According to r²SCAN molecular dynamics, the recoil ejection of Al from the surface of initially clean Al(110) surface with O at a coverage of 8.9 × 10¹⁴ cm⁻² (Al given 15.51 eV along the outward surface normal, 2 Al-Al and 4 Al-O bonds to the rest of the surface, Δz = 0.49 Å below the highest atom, 0.90 nm² cell, 0 K, single run) has a kinetic energy of the Al along the normal (at 46.45 fs) of 3.80 eV, a kinetic energy of the Al along the normal (at 55.45 fs) of 3.06 eV, a kinetic energy of the Al along the normal (at 67.5 fs) of 2.44 eV, a kinetic energy of the Al along the normal (at 80.78 fs) of 2.07 eV and a kinetic energy of the Al along the normal (at 92.54 fs) of 1.88 eV.